DFT results

crystal & symmetry & method & result \\
\hline
monoclinic MnAs$_2$Te$_4$ & C2/m, monoclinic & r²SCAN+rVV10 & n(Te 5s) per atom summed over filled states 1.9; occupied Te 5s band centre relative to the VBM -11.18 eV; n(Te 5p) per atom summed over filled states 4.3; occupied Te 5p band centre relative to the VBM -2.82 eV \\
hexagonal intermetallic Hf$_3$RhAu$_2$Al$_3$ & P-62m, hexagonal & r²SCAN & n(Al 3p) per atom summed over filled states 2.5; aluminum 3p band centre (filled states only, Fermi level at zero) -3.29 eV \\
orthorhombic Pr(HPO$_3$)(H$_2$PO$_2$)·2H$_2$O & P2$_1$2$_1$2$_1$, orthorhombic & r²SCAN+rVV10 & n(O 2p) per atom summed over filled states 5.0; occupied O 2p band centre relative to the VBM -2.52 eV \\
tetragonal radium vanadium oxide (Ra$_3$VO$_5$) & I4/mcm, tetragonal & r²SCAN+U & n(V 3d) per atom summed over filled states 3.1; occupied V 3d band centre relative to the VBM -4.34 eV; n(O 2p) per atom summed over filled states 5.2; occupied O 2p band centre relative to the VBM -4.01 eV \\
monoclinic cesium gold tin selenide (CsAuSnSe$_3$) & C2/m, monoclinic & r²SCAN+rVV10 & n(Sn 5p) per atom summed over filled states 2.1; n(Se 4p) per atom summed over filled states 4.6; occupied Se 4p band centre relative to the VBM -2.15 eV \\
orthorhombic intermetallic La$_5$Sn$_4$ & Pnma, orthorhombic & r²SCAN & n(Sn 5p) per atom summed over filled states 3.0; tin 5p band centre (filled states only, Fermi level at zero) -1.59 eV \\
rhombohedral Rb$_2$AlTe$_3$O$_{12}$ & R-3m, rhombohedral & r²SCAN & n(Te 5p) per atom summed over filled states 1.3; tellurium 5p band centre (filled states only, Fermi level at zero) -5.82 eV; n(O 2p) per atom summed over filled states 5.0; oxygen 2p band centre (filled states only, Fermi level at zero) -2.51 eV \\
orthorhombic seleninyl fluoride (SeOF$_2$) & Pca2$_1$, orthorhombic & r²SCAN+rVV10 & n(Se 4p) per atom summed over filled states 1.9; occupied Se 4p band centre relative to the VBM -4.91 eV; n(O 2p) per atom summed over filled states 4.8; occupied O 2p band centre relative to the VBM -2.11 eV; n(F 2p) per atom summed over filled states 5.5; occupied F 2p band centre relative to the VBM -3.71 eV \\
hexagonal hafnium indium boride (Hf$_2$InB) & P6$_3$/mmc, hexagonal & r²SCAN & n(B 2p) per atom summed over filled states 2.7; boron 2p band centre (filled states only, Fermi level at zero) -1.81 eV \\
triclinic C$_{11}$H$_{12}$ClN$_3$O & P-1, triclinic & r²SCAN+rVV10 & n(C 2p) per atom summed over filled states 2.8; occupied C 2p band centre relative to the VBM -5.16 eV; n(H 1s) per atom summed over filled states 0.6; occupied H 1s band centre relative to the VBM -5.93 eV; n(O 2p) per atom summed over filled states 5.0; occupied O 2p band centre relative to the VBM -3.45 eV \\
Ni4Al3Ge & R3 & r²SCAN & n(Ni 3d) per atom summed over filled states 8.9; nickel 3d band centre (filled states only, Fermi level at zero) -2.62 eV; n(Al 3p) per atom summed over filled states 2.4; aluminum 3p band centre (filled states only, Fermi level at zero) -4.74 eV; n(Ge 4s) per atom summed over filled states 1.3; germanium 4s band centre (filled states only, Fermi level at zero) -9.97 eV \\
orthorhombic intermetallic CaAu$_5$Ga$_2$ & Immm, orthorhombic & r²SCAN & n(Au 5d) per atom summed over filled states 9.7; gold 5d band centre (filled states only, Fermi level at zero) -4.71 eV; n(Ga 4s) per atom summed over filled states 1.4; gallium 4s band centre (filled states only, Fermi level at zero) -6.75 eV; n(Ga 4p) per atom summed over filled states 2.5; gallium 4p band centre (filled states only, Fermi level at zero) -3.58 eV \\
trigonal ordered Rb$_{0.5}$K$_{1.5}$TeO$_3$ & P-3, trigonal & r²SCAN & n(Rb 4p) per atom summed over filled states 6.0; occupied Rb 4p band centre relative to the VBM -9.16 eV; n(K 3p) per atom summed over filled states 6.0; occupied K 3p band centre relative to the VBM -11.68 eV; n(Te 5s) per atom summed over filled states 1.2; occupied Te 5s band centre relative to the VBM -7.93 eV \\
Cu2ZnB2O6 & P2_1/c, no. 14 & r²SCAN+U & n(O 2p) per atom summed over filled states 5.1; occupied O 2p band centre relative to the VBM -3.70 eV \\
orthorhombic strontium zinc oxide (Sr$_2$ZnO$_3$) & Pnma, orthorhombic & r²SCAN & n(Zn 3d) per atom summed over filled states 9.9; occupied Zn 3d band centre relative to the VBM -4.88 eV; n(O 2p) per atom summed over filled states 5.4; occupied O 2p band centre relative to the VBM -1.40 eV \\
rhombohedral potassium plutonium hafnium sulfide (K$_4$Pu$_3$HfS$_8$) & R-3m, rhombohedral & r²SCAN+rVV10 & n(K 3p) per atom summed over filled states 6.0; potassium 3p band centre (filled states only, Fermi level at zero) -15.20 eV; n(Pu 6d) per atom summed over filled states 1.9; n(Pu 5f) per atom summed over filled states 5.4; plutonium 5f band centre (filled states only, Fermi level at zero) -0.99 eV; n(Hf 5d) per atom summed over filled states 2.5 \\